First-principles data

Calculations on single-layer SnS-type SnGeTe₂ with upper Ge/Te and lower Sn/Te atoms (optimized from a polar starting geometry) with r2SCAN+rVV10 (remark: not checked against measurements) yield a lattice constant along the armchair direction of 4.620 angstrom, a lattice parameter in the zigzag direction of 4.321 angstrom, a geometric thickness (between the outermost planes of atomic centers) of 2.94 angstrom, a metal off-centring along the armchair axis of 0.349 angstrom, an in-plane P_2D of 335 pC/m and an electrostatic potential step ΔV (upper minus lower vacuum) of -0.316 V.
With DFT (PBEsol), we obtain for the SnS-type monolayer Si₂SSe with Si and S in the upper half and Si and Se in the lower half (optimized from a polar starting geometry) (remark: not checked against measurements; another form is lower than the polar one) a lattice constant along the armchair direction of 4.323 angstrom, a lattice parameter in the zigzag direction of 3.528 angstrom, a geometric thickness (between the outermost planes of atomic centers) of 2.38 angstrom, a metal off-centring along the armchair axis of 0.522 angstrom and an electrostatic potential step ΔV (upper minus lower vacuum) of -0.068 V.